First-principles data

Calculations on La4Ti3O12 (space group #148) (under biaxial strain of +2.4% in the (11-20) plane) with r2SCAN meta-GGA yield a lowest zone-center optical phonon frequency (negative if imaginary) of 62.99 cm⁻¹, an average ε∞ of 5.450 and an isotropically averaged refractive index n(λ → ∞) of 2.334.
Calculations on scheelite-type CaMoO4 (space group I41/a) (-1% uniaxial strain along [001]) with GGA-PBEsol yield a lowest zone-center optical phonon frequency (negative if imaginary) of 107.5 cm⁻¹, an average ε∞ of 4.102, an isotropically averaged refractive index n(λ → ∞) of 2.025 and a linear birefringence (e-ray index minus o-ray index) of 0.010. When unstrained CaMoO4 (powellite, I41/a) is measured, the size of the birefringence is 0.011 (at 589 nm). When unstrained CaMoO4 (powellite, tetragonal, I41/a) is measured, the refractive index is 1.974 (at 589 nm).
Calculations on Cs2YbCl4 (space group #139) (pressurized to 4.5 GPa) with r2SCAN meta-GGA yield a lowest zone-center optical phonon frequency (negative if imaginary) of 47.29 cm⁻¹.
Calculations on In2GaTeSe2 (space group #156) with r²SCAN+D3(BJ) yield a lowest zone-center optical phonon frequency (negative if imaginary) of 13.67 cm⁻¹.
Calculations on chalcopyrite CuBSe2 (space group #122) (ε_[110] = +3%, uniaxial) with GGA-PBEsol yield a lowest zone-center optical phonon frequency (negative if imaginary) of 70.34 cm⁻¹.
With HSE06 hybrid DFT, we obtain for TiRh4Al3 (space group #123) a lowest zone-center optical phonon frequency (negative if imaginary) of 132.4 cm⁻¹.
Calculations on V2HfWS8 (space group #25) with r²SCAN+D3(BJ) yield a lowest zone-center optical phonon frequency (negative if imaginary) of 22.74 cm⁻¹.
Calculations on CsNbS2 (space group #187) with r2SCAN meta-GGA yield a lowest zone-center optical phonon frequency (negative if imaginary) of 71.66 cm⁻¹.